Calculated properties

* α-cristobalite SiO2(101) surface with 4.9 single silanol groups/nm², reaction O-BBr2* + H2O → O-BBr(OH)* + HBr (co-reactant's ligand exchange; following O-H* + BBr3 → O-BBr2* + HBr; the grafted B is bonded to one O of the surface), 1.63 nm² cell: transition-state theory on rev-vdW-DF2//r²SCAN+rVV10 (remark: r2SCAN+rVV10 missed its lab check on barriers; the products lie above the transition state) log10 of the rate constant of crossing the barrier in s⁻¹ (from the adsorbed state, 100 °C) 8.6, log10 of the rate constant of crossing the barrier in s⁻¹ (from the adsorbed state, 200 °C) 9.4, log10 of the rate constant of crossing the barrier in s⁻¹ (from the adsorbed state, 300 °C) 10.0, log10 of the rate constant of crossing the barrier in s⁻¹ (from the adsorbed state, 400 °C) 10.4